Simulation summary

We ran derived from Berry phases for the Born charges (r²SCAN+U) on inverse trirutile Cr2WO6 and found that its largest principal Born charge of W is 9.11 e.

We ran derived from Berry phases for the Born charges (r²SCAN+U) on WO2F [C2/c] and found that its largest principal Born charge of W is 10.01 e.